bare, distorted (100) surface of cubic TaN, surface Ta atom (bonded to H and 5 N; 0.7 Å below the adsorbate-free surface's top heavy atom; one of 2 alike) beside intact adsorbed SiH2(NEt2)2, coverage 0.65 per nm²
functional: r2SCAN ΔSCF on r2SCAN+rVV10 geometries
remark: its lab check passed, but had no case like this; the thin slab distorts; the surface is metastable, as it has a lower form; the slab is probably too thin, so it may be 0.4 eV off
ΔBE(Ta 4f7/2) vs. the substrate peak: -0.30 eV
Ta 4f7/2 BE shift from the substrate line (initial-state part only): -0.43 eV
relaxation contribution to the Ta 4f7/2 chemical shift with respect to the substrate peak: 0.13 eV